Calculated properties

[LDA] AlSiP in R3m: calculated smallest direct gap = 1.718 eV
[rev-vdW-DF2] ordered Si0.25Ge0.75 in R3m, +1.5% isotropic strain within the (0001) plane (remark: doubtful: the gap is so narrow that the bands may be crossed or inverted): calculated smallest direct gap = 0.025 eV
[revM11] ZnRbCsS in F-43m: calculated smallest direct gap = 7.460 eV
[LDA] C4O6 in P2_1/c, at p = 4 GPa: calculated smallest direct gap = 3.738 eV
[LDA] Sr5AsP7 in Cm: calculated smallest direct gap = 1.060 eV
[HSE06] MoZnSrBaO6 in F-43m: calculated smallest direct gap = 3.789 eV
[HSE06] strontium peroxide in Immm, at p = 10 GPa: calculated smallest direct gap = 4.541 eV
[PBEsol] Na3H2F in P-3m1: calculated smallest direct gap = 4.603 eV
[HSE06] AlGaSrTe4 in P4/nbm: calculated smallest direct gap = 1.425 eV, hole mass (harmonic mean over directions) = 0.281 m_e, shear modulus (Hill average) = 15.55 GPa, Young's modulus (Hill average) = 38.57 GPa, elastic constant C11 = 37.24 GPa, elastic constant C12 = 17.46 GPa
[HSE06] ordered PbS0.25Se0.75 in R3m: calculated smallest direct gap = 1.962 eV
[vdW-DF-cx] ordered Zn1.5Cd0.5InPN4 in P1: calculated smallest direct gap = 1.184 eV
[PBEsol] TlCs3F4 in R3m: calculated smallest direct gap = 4.630 eV
[r2SCAN] Mg2CaAs2O8 in P-3: calculated smallest direct gap = 4.477 eV
[M06-HF] NaRbBi2Se4 in C2: calculated smallest direct gap = 6.670 eV
[GW (G₀W₀@r²SCAN)] ordered ZnGe0.5Si0.5N2 in I-42m: calculated smallest direct gap = 3.423 eV
[HSE06] lithium telluride in P4/nmm: calculated smallest direct gap = 3.101 eV
[HSE06] B3As2Sb in P3m1: calculated smallest direct gap = 2.336 eV
[r²SCANh] HfCs2Br5I in I4mm, ε_[110] = +1%, uniaxial: calculated smallest direct gap = 3.790 eV
[HISS] Cu2SnS3 in Cc: calculated smallest direct gap = 1.405 eV
[DD-RSH-CAM] SiSeS in P2/m: calculated smallest direct gap = 1.708 eV
[HSE06] ordered Cd0.5Hg0.25Zn0.25S in P3m1: calculated smallest direct gap = 1.620 eV
[r2SCAN] SrCa3Te2S2 in Cmmm, -0.75% biaxial strain in the (001) plane: calculated smallest direct gap = 2.203 eV
[HSE06] ordered Ge0.5Si2.5C in Pmm2, ε_[100] = +1.2%, uniaxial (remark: doubtful): calculated smallest direct gap = 0.407 eV
[B3PW91] TiLa2MgO6 in C2/m: calculated smallest direct gap = 5.313 eV